Computed values

1. amorphous SiO2 with 4.1 OH per 100 Å² of surface, dimethylbis(methylcyclopentadienyl)hafnium adsorbed on a full inhibitor layer of bis(dimethylamino)dimethylsilane (bound by SiMe2(NMe2)2 + H* → SiC4H12N* + C2H7N; 2.1 per nm²), surface cell area 1.45 nm², p = 10 Pa: transition-state theory on r2SCAN+rVV10 (remark: not checked against measurements; one patch of a glass that a learned potential made; the slab has a lower form; with estimated vibrations) log10(θ) at adsorption-desorption equilibrium for the intact molecule, 250 °C, reactions ignored -6.9